DLPNO-CCSD(T)/CBS//B3LYP-D4 plus ωB97M-V/SMD solvation predicts that OH⁻-induced cleavage of the Si-C bond of SiF₃-CH₂OH in water (cluster model of an as-deposited or plasma-treated low-k film) (3 extra explicit H2O, [etchant] = 1 M, associative pathway) (remark: this method missed its lab check) has a Gibbs energy barrier at 25 °C (largest rise from the reactants or any minimum reached first) of 148.0 kJ/mol and a log10 of the Eyring rate per bond in s⁻¹ (25 °C, 1 mol/L of etchant) of -13.1. ωB97M-V/C-PCM//B3LYP-D4 predicts that the aqueous cleavage of the Hf-O bond of Hf(OH)3-OHf(OH)3 (a cluster model of HfO2) by H3PO4 (1 further explicit water, etchant at 1 mol/L, an alternative to the lowest path found, a path on which the metal first binds the new group) (remark: this method missed its lab check; the metal has fewer neighbors than in many solids, so may react far more easily than its film; the metal may hold too few waters; ωB97M-V's barriers on metals are below measured ones; forms with a further bridge, which can be much lower, were left out) has a Gibbs energy barrier at 25 °C (largest rise from the reactants or any minimum reached first) of 86.5 kJ/mol. r²SCAN-D4/SMD//B3LYP-D4 gives the aqueous cleavage of the Si-O bond of Si(NH2)(OH)2-OSiH3 (a cluster model of silicon oxynitride) by HO2⁻ (keeping its O-O bond) (3 further explicit waters, etchant at 1 mol/L, an alternative to the lowest path found, associative path) (remark: this method missed its lab check) a Gibbs energy barrier at 25 °C (largest rise from the reactants or any minimum reached first) of 57.9 kJ/mol. LC-ωPBE-D3(BJ)/SMD//B3LYP-D4 gives the oxidation by aqueous peracetic acid plus HF of the Si-Si back bond of SiHF-Si on an edge of an H-capped Si10 cluster ((100) model) (stepwise oxidation by 1 molar preassociated etchant with 3 added explicit waters) (remark: this method missed its lab check) a Gibbs energy barrier at 25 °C (largest rise from the reactants or any minimum reached first) of 89.4 kJ/mol and a log10 of the Eyring rate per bond in s⁻¹ (25 °C, 1 mol/L of preassociated etchant) of -2.9. ωB97M-V/C-PCM//B3LYP-D4 predicts that NH₂O⁻ attack on cluster-modeled low-k organosilicate (Si(OSiH₃)₂(OH)-CH₃) in water with Si-C bond rupture (3 extra explicit H2O, [etchant] = 1 M, associative pathway) (remark: this method missed its lab check; B3LYP-D4 and ωB97M-V disagree, so the saddle may be misplaced) has a Gibbs energy barrier at 25 °C (largest rise from the reactants or any minimum reached first) of 147.6 kJ/mol and a log10 of the Eyring rate per bond in s⁻¹ (25 °C, 1 mol/L of etchant) of -13.1. ωB97M-V/C-PCM//B3LYP-D4 predicts that Ga–P oxidation by H₂O₂(aq) in GaP modeled as the Ga(OH)₂(H₂O)-PH₂ cluster (no further explicit waters, etchant at 1 mol/L, an alternative to the lowest path found, multistep oxidation) (remark: this method missed its lab check; probably too high, as this functional overestimates saddles with a long O-O bond; the metal has fewer neighbors than in many solids, so may react far more easily than its film; the metal may hold too few waters; ωB97M-V's barriers on metals are below measured ones) has a Gibbs energy barrier at 25 °C (largest rise from the reactants or any minimum reached first) of 98.8 kJ/mol. PBE0-D3(BJ)/SMD//B3LYP-D4 predicts that Zr–O bond cleavage in ZrF₃-OZr(OH)₃ (a cluster model of ZrO₂) by H₂O₂ in aqueous solution with the reagent's O–O bond left intact (1 M etchant, 3 more waters treated explicitly, bond from the metal to the incoming group forms first) (remark: this method missed its lab check; the metal has fewer neighbors than in many solids, so may react far more easily than its film; the metal may hold too few waters; ωB97M-V's barriers on metals are below measured ones; forms with a further bridge, which can be much lower, were left out) has a Gibbs energy barrier at 25 °C (largest rise from the reactants or any minimum reached first) of 45.4 kJ/mol and a log10 of the Eyring rate per bond in s⁻¹ (25 °C, 1 mol/L of etchant) of 4.8. ωB97M-V/SMD//B3LYP-D4 gives the aqueous reaction Si(OH)₃-OH + H₃PO₄ (Si-O bond cleavage) (1 extra explicit H2O, etchant concentration 1 mol/L, stepwise via adduct) (remark: this method missed its lab check) a Gibbs energy barrier at 25 °C (largest rise from the reactants or any minimum reached first) of 56.3 kJ/mol, a log10 of the Eyring rate per bond in s⁻¹ (25 °C, 1 mol/L of etchant) of 2.9 and a log10 of the second-order Eyring rate constant per bond in L mol⁻¹ s⁻¹ (25 °C, dilute limit) of 2.9.